Calculated properties

According to r2SCAN-L, a substitutional Ru impurity at the Cu site in L12 PdCu3 (1 in every 24 substituted) has an electronic density of states near the Fermi level (within about 0.4 eV) of 0.455 states/eV per atom and a maximum spin magnetic moment on a single atom of 0.000 Bohr magnetons.
According to HSE06, orthorhombic Mg8SbAs3N2 in Amm2 (remark: doubtful: it includes the strain energy of another functional's geometry) has a Mg4Sb2N–Mg4As2N mixing energy (I4/mmm endmembers as reference) of 12.37 meV atom⁻¹.